DFT (r2SCAN) predicts that a vacant O site with 2 additional H near the a-HfO₂/a-SiO₂ interface (model #2) (0.3 Å into the amorphous HfO2 from interface 1) (remark: one site in one model; a metastable level in HSE06; the passivant doesn't stay bonded at the defect; includes a wider rearrangement of the stack; an unsure charge correction; its depth differs with its charge; the same calculation in HSE06 missed its lab check) has a (+3/+2) charge transition level above the VBM of amorphous HfO₂ of 0.36 eV.